TlInSnCl₆ (P312) / r²SCAN+rVV10 shifted to the HSE06 gap / RI at 589 nm (polarization ⊥ c) 1.99 / refractive index n in the crystallographic c direction at λ = 589 nm 1.95
Ag2CdSnS4 (I-42m) / r²SCAN+rVV10 shifted to the HSE06 gap / RI at 589 nm (polarization ⊥ c) 2.59 / refractive index n in the crystallographic c direction at λ = 589 nm 2.86
OsBe₃ (I4/mmm) / r²SCAN shifted to the HSE06 gap / RI at 589 nm (polarization ⊥ c) 4.76 / refractive index n in the crystallographic c direction at λ = 589 nm 5.99
AgAuBr₂Cl₂ (C2/c) / r²SCAN+rVV10 shifted to the HSE06 gap / index of refraction along b at a wavelength of 589 nm 2.74 / refractive index n in the crystallographic c direction at λ = 589 nm 3.20 / refractive index at 589 nm normal to the bc plane 3.37
C₇H₇N₂O₈Pr (P-1) / r²SCAN+rVV10 shifted to the HSE06 gap / refractive index at 589 nm in a direction 44° from the a axis 1.56 / 589 nm refractive index along an indicatrix axis inclined at 56° to b 1.77 / n (λ = 589 nm, E at 48° to c) 1.86
CdIr₂O₆ (P-31m) / r²SCAN shifted to the HSE06 gap / RI at 589 nm (polarization ⊥ c) 2.68 / refractive index n in the crystallographic c direction at λ = 589 nm 2.32
GeTe₂O₆ (C2/c) / r²SCAN shifted to the HSE06 gap / index of refraction along b at a wavelength of 589 nm 1.69 / n (λ = 589 nm, E at 21° to c) 1.74 / refractive index at 589 nm in a direction 56° from the a axis 1.85
Li₂TlGaSe₄ (I-4) / r²SCAN+rVV10 shifted to the HSE06 gap / RI at 589 nm (polarization ⊥ c) 2.87 / refractive index n in the crystallographic c direction at λ = 589 nm 2.89